First-principles data

According to HISS, V_O with 2 added Cl near the a-SiO₂/a-InGaZnO₄ interface (a-InGaZnO₄ side of interface 1, d = 1.3 Å) (remark: one site in one model; shallow levels aren't counted; includes a wider rearrangement of the stack; its depth differs with its charge) has a q(EF = E_VBM), a-InGaZnO₄ of 2 e and a thermodynamically stable charge state for EF at the a-InGaZnO₄ CBM of 0.00 e.

According to r²SCAN, nitrogen substituting for oxygen near the interface of amorphous Al₂O₃ on amorphous InGaZnO₄ (z = 6.6 Å into a-InGaZnO₄ (z = 0 at interface 2), bonding neighbors: 2 Ga, 1 In, 1 Zn) (remark: one site in one model; shallow levels aren't counted; includes a wider rearrangement of the stack; a more oxidized form may be more stable) has a q(EF = E_VBM), a-InGaZnO₄ of 5 e and a thermodynamically stable charge state for EF at the a-InGaZnO₄ CBM of -1 e.